Simulation summary

We ran r2SCAN+rVV10 on Hf<sub>3</sub>ZrTi<sub>2</sub>N<sub>4</sub> (space group Cm) and found that its N(E) within ~0.4 eV of E<sub>F</sub> is 0.408 states/eV per atom.